DFT results

formula, system, theory, remark, result
a-MoO₃ with 4.1 OH/nm² (Mo native oxide model), "reaction O-H* + MoO2Cl2 → O-MoOCl2(OH)*, 1.46 nm² supercell, gas pressure 10 Pa", transition-state theory on HSE06-D3(BJ)//r²SCAN+rVV10, "r2SCAN+rVV10 missed its lab check on sticking probabilities; an approximate top, which may be no true saddle; one patch of a glass that a learned potential made; the product can fall back, so it assumes a further step that takes 1 s; with estimated vibrations", "log10 of the site-normalised net rate (s⁻¹) at 150 °C, parallel reactions not considered -16.1; log10 of the site-normalised net rate (s⁻¹) at 250 °C, parallel reactions not considered -15.6; log10 of the site-normalised net rate (s⁻¹) at 350 °C, parallel reactions not considered -15.3; log10 of the site-normalised net rate (s⁻¹) at 450 °C, parallel reactions not considered -15.0"
amorphous Si₃N₄ surface with 4.3 NH₂ nm⁻² and 4.3 NH nm⁻², "reaction Ru(tmm)(CO)3 → Ru(tmm)(CO)2* + CO (Ru(tmm)(CO)3 = tricarbonyl(trimethylenemethane)ruthenium) at a full inhibitor layer of methanesulfonic acid (bound by MeSO3H + NH2* → CH3SO3* + NH3; 3.4 per nm²), 1.16 nm² supercell, gas pressure 10 Pa", transition-state theory on rev-vdW-DF2//r²SCAN+rVV10, "not checked against measurements; from a constrained structure, not a true saddle; its edge-sharing tetrahedra may be unusually reactive; one patch of a glass that a learned potential made; the final products' energy is unknown; the slab has a lower form; with estimated vibrations", "log10 of the site-normalised net rate (s⁻¹) at 150 °C, parallel reactions not considered -42.8; log10 of the site-normalised net rate (s⁻¹) at 250 °C, parallel reactions not considered -34.7; log10 of the site-normalised net rate (s⁻¹) at 350 °C, parallel reactions not considered -29.1"
clean Cu(111), "reaction MoCp2H2 → MoH(C5H5)2* + H* (MoCp2H2 = bis(cyclopentadienyl)dihydridomolybdenum), 0.88 nm² supercell, gas pressure 10 Pa", transition-state theory on r²SCAN+rVV10, this method missed its lab check on sticking probabilities; assumes that the H is carried off, "log10 of the site-normalised net rate (s⁻¹) at 150 °C, parallel reactions not considered 4.2; log10 of the site-normalised net rate (s⁻¹) at 250 °C, parallel reactions not considered 4.2; log10 of the site-normalised net rate (s⁻¹) at 350 °C, parallel reactions not considered 4.1; log10 of the site-normalised net rate (s⁻¹) at 450 °C, parallel reactions not considered 4.1"
amorphous TiO2 with 4.1 OH per nm², "reaction C3H9Si* + H2O → C3H10OSi + H* at a full inhibitor layer of (dimethylamino)trimethylsilane (bound by SiMe3(NMe2) + H* → SiC3H9* + C2H7N; 3.4 per nm²), 1.46 nm² cell, gas at 10 Pa", transition-state theory on optB88-vdW//r²SCAN+rVV10, r2SCAN+rVV10 missed its lab check on layers' densities and losses; one patch of a glass that a learned potential made; with estimated vibrations, "log10 of the site-normalised net rate (s⁻¹) at 150 °C, parallel reactions not considered -8.9; log10 of the site-normalised net rate (s⁻¹) at 250 °C, parallel reactions not considered -7.0; log10 of the site-normalised net rate (s⁻¹) at 350 °C, parallel reactions not considered -5.8; log10 of the site-normalised net rate (s⁻¹) at 450 °C, parallel reactions not considered -4.8"
bare (100) face of TiN, "reaction [C4H7O]* + MoO2Cl2 → Cl* + [C4H7O]MoO2Cl* at a full inhibitor layer of butanal (bound by butanal → C4H7O* + ½ H2; 5.6 per nm²), 1.78 nm² supercell, gas pressure 10 Pa", transition-state theory on rev-vdW-DF2//r²SCAN+rVV10, "not checked against measurements; from a constrained structure, not a true saddle; its electronic state is in doubt; the product can fall back, so it assumes a further step that takes 1 s; the top may be a constrained point on the way into the layer; with estimated vibrations", "log10 of the site-normalised net rate (s⁻¹) at 250 °C, parallel reactions not considered -8.4; log10 of the site-normalised net rate (s⁻¹) at 400 °C, parallel reactions not considered -7.2; log10 of the site-normalised net rate (s⁻¹) at 550 °C, parallel reactions not considered -8.3"
clean W(110), "reaction Mo(PhEt)2 → C16H19Mo* + H* (by C-H scission; Mo(PhEt)2 = bis(ethylbenzene)molybdenum) at a full inhibitor layer of butanal (bound by butanal → C4H7O* + ½ H2; 4.0 per nm²), 1.48 nm² supercell, gas pressure 10 Pa", transition-state theory on r²SCAN+rVV10, not checked against measurements; assumes that the H is carried off; with estimated vibrations, "log10 of the site-normalised net rate (s⁻¹) at 150 °C, parallel reactions not considered -15.4; log10 of the site-normalised net rate (s⁻¹) at 250 °C, parallel reactions not considered -13.1; log10 of the site-normalised net rate (s⁻¹) at 350 °C, parallel reactions not considered -11.4"
amorphous HfO2 with 6.7 OH per nm², "reaction [C5H13O2Si]* + Hf(MeCp)2Me(OMe) → Me* + [C5H13O2Si]Hf(MeCp)2(OMe)* (Hf(MeCp)2Me(OMe) = methoxo(methyl)bis(methylcyclopentadienyl)hafnium) at a full inhibitor layer of trimethoxy(propyl)silane (bound by Si(nPr)(OMe)3 + H* → SiC5H13O2* + CH4O; 2.5 per nm²), 1.19 nm² cell, gas at 10 Pa", transition-state theory on rev-vdW-DF2//r²SCAN+rVV10, "not checked against measurements; from a constrained structure, not a true saddle; one patch of a glass that a learned potential made; the final products' energy is unknown; with estimated vibrations", "log10 of the site-normalised net rate (s⁻¹) at 150 °C, parallel reactions not considered -37.8; log10 of the site-normalised net rate (s⁻¹) at 250 °C, parallel reactions not considered -31.4; log10 of the site-normalised net rate (s⁻¹) at 350 °C, parallel reactions not considered -27.0"
Cu₂O(100) with 5.6 bridging OH/nm² (model of native copper oxide), "reaction [C5H7O2]* + Ru(tmm)(CO)3 → [C5H7O2]Ru(tmm)(CO)2* + CO (Ru(tmm)(CO)3 = tricarbonyl(trimethylenemethane)ruthenium) at a full inhibitor layer of acetylacetone (enol) (bound by Hacac + OH* → C5H7O2* + H2O; 2.8 per nm²), less one molecule per cell,, 1.43 nm² supercell, gas pressure 10 Pa", transition-state theory on rev-vdW-DF2//r²SCAN+rVV10, not checked against measurements; an unconfirmed saddle; the separated products may be too high; with estimated vibrations, "log10 of the site-normalised net rate (s⁻¹) at 150 °C, parallel reactions not considered -22.9; log10 of the site-normalised net rate (s⁻¹) at 250 °C, parallel reactions not considered -18.8; log10 of the site-normalised net rate (s⁻¹) at 350 °C, parallel reactions not considered -16.0"